DFT results

crystal; symmetry; method; lowest optical phonon frequency at Γ (imaginary shown as negative) [cm⁻¹]
In2 Na1 Ni2; C2/m; PBEsol; 100.7